Computed values

GGA-PBEsol predicts that BaMgZnGa2 (space group I-4m2) (under uniaxial strain of -1% in the [110] direction) has a volume per atom of 22.9 Å3/atom.
optB88-vdW gives La4Sb2S3 (space group P-3m1) a modulus of rigidity (Hill average) of 10.57 GPa, an isotropic Young's modulus in the Voigt–Reuss–Hill (VRH) scheme of 28.78 GPa, an elastic modulus C11 of 82.32 GPa, an elastic modulus C12 of 30.21 GPa and an elastic modulus C13 of 20.11 GPa.
PET-OMAD-S (machine-learned potential) predicts that W2IrPt (space group Cmmm) has a modulus of rigidity (Hill average) of 179.0 GPa, an isotropic Young's modulus in the Voigt–Reuss–Hill (VRH) scheme of 455.2 GPa, a ν (Hill average) of 0.272, a polycrystalline longitudinal sound velocity of 5.207 km/s, a transverse elastic wave velocity in the polycrystal of 2.916 km/s and a Debye temperature from elastic constants of 392.8 K.
HSE06+D3(BJ) gives NbTeSe4 (space group C2/c) a calculated bandgap of 0.00 eV.
r²SCAN gives Sc4ZrCu (space group P4/mmm) a unit cell dimension a of 3.206 Å, a c-axis length of 12.92 Å, a crystallographic density D_x of 4.184 g/cm³ and an average nearest-neighbor distance ⟨d_NN⟩ of 2.993 Å.
r²SCAN gives ZrSe2 (space group R-3m) (on the lattice of ZrS2) a calculated bandgap of 0.00 eV. In experiments on unstrained ZrSe2 (1T, P-3m1), the band gap is 1.1 eV.
rev-vdW-DF2 gives Sc4SSeTe4 (space group Pm) a calculated E_g (direct) of 0.630 eV.
r²SCAN predicts that HfTaNbIr (space group F-43m) (remark: without LO-TO splitting) has an ω_max(Γ) of 208 cm^-1.
r²SCAN gives HfZn3 (space group Pm-3m) (remark: without LO-TO splitting) an ω_max(Γ) of 195 cm^-1.
r²SCAN gives LiCdInSe3 (space group Cm) ((001)-plane biaxial strain: -1.2%) a lowest optical phonon frequency at Γ (imaginary shown as negative) of 44.99 cm^-1, a mean high-frequency relative permittivity of 5.724 and a directionally averaged long-wavelength refractive index of 2.392.
r²SCAN+D3(BJ) predicts that Zn2SnGePAs3 (space group P1) has a formation energy from the elements of -0.23 eV/atom.
GGA-PBEsol predicts that ordered In0.2Al0.8N (space group I-4) has a Debye temperature from elastic constants of 720.9 K.
r²SCAN predicts that In3Ga2AlP6 (space group C222) has a volume per atom of 22.9 Å3/atom.
GGA-PBEsol predicts that Y2In2GaN5 (space group R-3m) (biaxially strained by -2.25% in the (10-10) plane, cell otherwise fixed) has a strain energy of 17.63 meV/atom and an average in-plane stress (tensile positive) of -10.54 GPa.
GGA-PBEsol predicts that beta-CoAl (remark: without LO-TO splitting) has an ω_max(Γ) of 342 cm^-1.
HSE gives TaSi3Ge4 (space group R3m) a calculated bandgap of 0.00 eV.